Computed values

compound & space group & theory & result \\
\hline
lanthanum molybdenum oxide La$_5$Mo$_2$O$_{12}$ & No. 1 & r2SCAN+U & electron effective mass m$_n$* (density of states) 7.3 mₑ; N$_C$ (300 K) 5e+20 per cm³; energy separation to the next conduction band of the same spin 0.12 eV; effective mass of holes 16 mₑ; density-of-states mass m$_d$* for holes 10 mₑ; effective density of states in the valence band at room temperature 8.4e+20 per cm³ \\
K3Pm2TbS6 & C2/m & r2SCAN+rVV10 & electron effective mass m$_n$* (density of states) 1.4 mₑ; N$_C$ (300 K) 4.1e+19 per cm³; energy separation between the two lowest conduction bands 0.46 eV; effective mass of holes 0.92 mₑ; density-of-states mass m$_d$* for holes 1.7 mₑ; effective density of states in the valence band at room temperature 5.5e+19 per cm³ \\